Calculated properties

GGA-PBEsol gives ordered MgSnSe1.5Te0.5 in Cm, No. 8 an E_f of -0.72 eV per atom. r²SCAN predicts that Ca2AuAs in Fm-3m, No. 225 has an E_f of -1.10 eV per atom. r²SCAN gives Mg2WPt3 in P4/mmm, No. 123 an E_f of -0.64 eV per atom. PET-OMAD-S+D3(BJ) (machine-learned potential) predicts that Li2AgAuTiS4 in I222, No. 23 has an E_f of -0.94 eV per atom. r²SCAN predicts that Ta2NbSb in Ama2 has an E_f of -0.23 eV per atom. LAK gives ordered Mg0.2Hg0.8Se0.4Te0.6 in R3m, No. 160 (remark: doubtful: it includes the strain energy of another functional's geometry) an E_f of -0.20 eV per atom. HSE predicts that ordered In0.5Ga0.5Y2Sb3 in Cm, No. 8 (remark: doubtful: it includes the strain energy of another functional's geometry) has an E_f of -0.68 eV per atom. HSE predicts that AlLaSn in P63/mmc, No. 194 has an E_f of -0.71 eV per atom.